- bare Ru(0001), O atom (in C9H10O3Ru; bonded to C, and to Ru of the surface) of reacted tricarbonyl(2,3-dimethylbutadiene)ruthenium (split into C8H10O2Ru (on Ru) and CO (on Ru)), coverage 0.99 per nm²: r²SCAN on r²SCAN+rVV10 geometries (remark: other products may be lower) ground-state Bader charge of O -1.12 e, O Bader charge (core-hole state, incl. hole charge) -0.76 e, extra electrons in the adsorbate's Bader volumes with the core hole relative to the ground state (overestimate of charge transfer) 0.87
- wurtzite AlN with Mg and Zr substituting for 25% and 25% of all cations, respectively, and occupying entire [0001] cation columns, stress-free, Al24Mg12Zr12N48 cell, single domain: r²SCAN (remark: the same calculation in r2SCAN+rVV10 missed its lab check) d33 21.8 pm/V, d31 -7.7 pm/V, d15 -2.2 pm/V, effective d33,f of a film clamped by its substrate, along c 13.28 pm/V
- vacant O site in low-density amorphous InGaZnO4 (mass density 4.75 g/cm³), mean over samples: HISS (remark: a learned potential made the glass; not checked against measurements) percolation threshold energy for long-range hopping above the most stable site, charge state +2 1.76 eV
- amorphous In-Ga-Zn-O (In:Ga:Zn = 5:1:6), O atom (bonded to 2 In and 2 Zn at 1.98 to 2.30 Å), defect-free, quenched sample 3: LAK on r²SCAN geometries (remark: such values missed their lab check; a learned potential made the glass) nuclear quadrupole coupling constant C_Q of ¹⁷O -2.13 MHz
- bcc Mo(110) / D022 Al3Nb(112) junction, listed from the bottom up, matched at 12:3 surface cells, strained by up to 0.7%, close-packed rows parallel: RPBE (remark: the same calculation in r2SCAN missed its lab check; an idealized interface) adhesion work of Al3Nb atop Mo 3.59 J m-2
- diamond cubic Si in Fd-3m, C on Si's site next to Sn on Si's site, charge 0, C3v symmetry, local vibrational mode: the highest of 2, 2-fold degenerate: r²SCAN ¹²C→¹³C isotope shift of the harmonic frequency for the defect's C atom -19.9 cm^-1
- amorphous In-Zn-O with In:Zn = 1:3, Zn atom (neighbours O at 1.95, 1.95 and 2.00 Å; H at 1.58 Å; nearest metal Zn at 2.83 Å; 1.58 Å from the defect) at an O vacancy holding two H (charge 0; as two H on metals; the missing O was bonded to 1 In and 3 Zn; nearest metals Zn at 1.9 Å, Zn at 2.1 Å, Zn at 2.2 Å, In at 2.3 Å and Zn at 3.0 Å): LAK ΔSCF on r²SCAN geometries (remark: not checked against measurements; a learned potential made the glass) XPS chemical shift ΔE_b of the Zn 2p level relative to its mean in the defect-free film 0.21 eV
- α-quartz SiO2 in P3221, Sn on Si's site next to interstitial O, charge +1, spin 1/2, about C1 symmetry, nucleus: Si with 4 O at 1.60 to 1.62 Å, 4.33 Å from the atom with the most spin: HSE06 net spin within the atom's Voronoi cell 0.000 electrons
- gaseous VS2, name: vanadium disulfide: ωB97M-V//ωB97X-D3(BJ) (remark: spin-contaminated) V(3d) character of the hole left by vertical ionisation 88 %, V(4s) character of the hole left by vertical ionisation 6 %, S(3p) character of the hole left by vertical ionisation 4 %, rms radius of the orbital vacated by ionization without geometry relaxation 1.0 Å
- CoSi2 in Fm-3m, fluorite-type structure, under a constant hydrostatic tension of 2 GPa, in tension along [100], other stresses relaxed, stress and strain counted from the hydrostatic state: PBEsol (remark: not checked against measurements; in r2SCAN an instability sets in before the peak) ideal tensile strength (first maximum of the true stress) 39.1 GPa, engineering strain corresponding to the ideal tensile strength 55 %
- amorphous In-Ga-Zn-O (In:Ga:Zn = 2:1:1), O atom (bonded to 1 In, 1 Ga and 1 Zn at 1.84 to 2.10 Å), defect-free, quenched sample 2: HSE06 on r²SCAN geometries (remark: such values missed their lab check; a learned potential made the glass) nuclear quadrupole coupling constant C_Q of ¹⁷O 4.85 MHz
- gas-phase ion-pair formation e⁻ + SiMe3(OAc) → SiMe3⁺ + OAc⁻ + e⁻: B2GP-PLYP-D3(BJ)//ωB97X-D3(BJ) (remark: not checked against measurements) thermochemical threshold at 0 K 8.24 eV
- monoclinic HfO2 in P21/c, interstitial H, net spin 0 μB at charge +1 and 1 μB at charge 0, in a metastable form at charge 0: HISS (remark: one charge is never the lowest (negative U); from an extrapolated curve; such values missed their lab check) Franck–Condon relaxation energy in charge state 0 after a vertical transition from charge state +1 0.91 eV, Huang–Rhys factor in charge state 0, starting from the geometry of charge state +1 23
- amorphous In-Ga-Zn-O (In:Ga:Zn = 2:1:2), Ga atom (bonded to 5 O; 3.20 Å from the defect) at an O vacancy (charge 0; the missing O was bonded to 1 In and 2 Ga; nearest metals Ga at 1.6 Å, Ga at 1.6 Å, In at 2.7 Å, Ga at 3.2 Å and Zn at 3.3 Å): LAK on r²SCAN geometries (remark: such values missed their lab check; a learned potential made the glass) ⁷¹Ga NMR quadrupolar coupling parameter C_Q 13.0 MHz
- 4H-SiC, Pt_i, net spin 0 μB at charge 0 and 1 μB at charge -1: r²SCAN + one-dimensional multiphonon theory with HSE06 coupling (remark: other routes probably dominate; such values missed their lab check badly, and real capture can be far faster) hole-capture cross section of the -1 charge state at 300 K, direct multiphonon process 2.8e-24 cm²
- Ca1 F2 in Fm-3m, #225, Na_i, with the pure elements as reservoirs: HSE06 (remark: a lower state may be missing; not checked against measurements) formation energy for E_F in the middle of the band gap -0.79 eV, energetically most favorable charge state, Fermi level halfway between VBM and CBM 1 e, formation energy E_f of the defect with charge +1 for a Fermi level at the top of the valence band -5.51 eV, formation energy E_f of the defect with charge 0 for a Fermi level at the top of the valence band 3.50 eV